Simulation summary

[r2SCAN+rVV10] (NH4)2PO2NH2S (space group P-1): average QTAIM charge of P = 3.32 e, average QTAIM charge of O = -1.54 e, average QTAIM charge of N = -1.36 e, average QTAIM charge of H = 0.49 e, average QTAIM charge of S = -1.06 e
[r2SCAN] Zn2SiO4 (space group Pbca): average QTAIM charge of Zn = 1.37 e, average QTAIM charge of Si = 3.31 e, average QTAIM charge of O = -1.51 e
[r2SCAN] Sc3CS2 (space group C2/m): average QTAIM charge of Sc = 1.72 e, average QTAIM charge of C = -2.24 e, average QTAIM charge of S = -1.47 e
[r2SCAN] K4Pa3NpN8 (space group R-3m): average QTAIM charge of K = 0.77 e, average QTAIM charge of Pa = 2.51 e, average QTAIM charge of Np = 2.24 e, average QTAIM charge of N = -1.61 e
[r2SCAN] Ba3Lu2O5Se (space group P4/mmm): average QTAIM charge of Ba = 1.50 e, average QTAIM charge of Lu = 2.11 e, average QTAIM charge of O = -1.45 e, average QTAIM charge of Se = -1.45 e
[r2SCAN] Ti2Ta2Zn (space group Fmmm): average QTAIM charge of Ti = 0.86 e, average QTAIM charge of Ta = -0.41 e, average QTAIM charge of Zn = -0.90 e
[r2SCAN] Zr3TaNi2 (space group Fmm2): average QTAIM charge of Zr = 1.00 e, average QTAIM charge of Ta = -0.29 e, average QTAIM charge of Ni = -1.35 e
[r2SCAN+rVV10] C20H14Co (space group P-1): average QTAIM charge of Co = 0.77 e, average QTAIM charge of C = -0.09 e, average QTAIM charge of H = 0.07 e
[r2SCAN] TiSnSe2 (space group P63/mmc): average QTAIM charge of Ti = 1.58 e, average QTAIM charge of Sn = 0.37 e, average QTAIM charge of Se = -0.97 e
[r2SCAN] La3FeGa3Ge2 (space group P-62m): average QTAIM charge of La = 1.37 e, average QTAIM charge of Fe = -0.36 e, average QTAIM charge of Ga = -0.36 e, average QTAIM charge of Ge = -1.33 e
[r2SCAN] SrO3 (space group Aea2): average QTAIM charge of Sr = 1.66 e, average QTAIM charge of O = -0.55 e
[r2SCAN+rVV10] K3BiCl6 (space group P21/c): average QTAIM charge of K = 0.87 e, average QTAIM charge of Bi = 1.77 e, average QTAIM charge of Cl = -0.73 e
[r2SCAN] SrCu2SiSe4 (space group I222): average QTAIM charge of Sr = 1.56 e, average QTAIM charge of Cu = 0.35 e, average QTAIM charge of Si = 2.19 e, average QTAIM charge of Se = -1.11 e
[r2SCAN+rVV10] Y3BiTe (space group Pnma): average QTAIM charge of Y = 1.26 e, average QTAIM charge of Bi = -1.96 e, average QTAIM charge of Te = -1.81 e
[r2SCAN+rVV10] SrPb2(BO3)2 (space group P-3): average QTAIM charge of Sr = 1.69 e, average QTAIM charge of Pb = 1.29 e, average QTAIM charge of B = 2.40 e, average QTAIM charge of O = -1.51 e
[r2SCAN] Ti6AlGe3 (space group Cmcm): average QTAIM charge of Ti = 1.02 e, average QTAIM charge of Al = -0.75 e, average QTAIM charge of Ge = -1.78 e
[r2SCAN] TbIrGe2 (space group Immm): average QTAIM charge of Tb = 1.64 e, average QTAIM charge of Ir = -1.36 e, average QTAIM charge of Ge = -0.14 e
[r2SCAN+rVV10] Sr2La4As3O2 (space group I4/mmm): average QTAIM charge of Sr = 1.45 e, average QTAIM charge of La = 1.45 e, average QTAIM charge of As = -1.95 e, average QTAIM charge of O = -1.44 e
[r2SCAN+rVV10] CsScAmSe5 (space group Cmcm): average QTAIM charge of Cs = 0.80 e, average QTAIM charge of Sc = 1.80 e, average QTAIM charge of Am = 1.66 e, average QTAIM charge of Se = -0.85 e
[r2SCAN+rVV10] Li2C5O5·2H2O (space group C2/c): average QTAIM charge of Li = 0.91 e, average QTAIM charge of H = 0.64 e, average QTAIM charge of C = 0.89 e, average QTAIM charge of O = -1.26 e
[r2SCAN+rVV10] C13H7F4N (space group Pc): average QTAIM charge of C = 0.26 e, average QTAIM charge of H = 0.09 e, average QTAIM charge of N = -1.29 e, average QTAIM charge of F = -0.68 e
[r2SCAN+rVV10] Cs2GaAcI6 (space group C2/m): average QTAIM charge of Cs = 0.85 e, average QTAIM charge of Ga = 0.58 e, average QTAIM charge of Ac = 2.02 e, average QTAIM charge of I = -0.72 e
[r2SCAN] Ca6AgAl (space group I4/mmm): average QTAIM charge of Ca = 0.69 e, average QTAIM charge of Ag = -1.87 e, average QTAIM charge of Al = -2.26 e
[r2SCAN] La6Ru2In (space group C2/m): average QTAIM charge of La = 0.83 e, average QTAIM charge of Ru = -1.62 e, average QTAIM charge of In = -1.76 e